Simulation summary

We ran detailed balance with unit sticking on optB88-vdW//rev-vdW-DF2 on I atom adsorbed on the Al-terminated Ni₂Al₃(101̄1) surface (remark: the same calculation in rev-vdW-DF2 missed its lab check on binding energies) and found that its log10 of the thermal desorption rate constant k_des in s⁻¹ at 200 °C is -21.6, its log10 of the thermal desorption rate constant k_des in s⁻¹ at 300 °C is -15.4 and its log10 of the thermal desorption rate constant k_des in s⁻¹ at 400 °C is -11.1.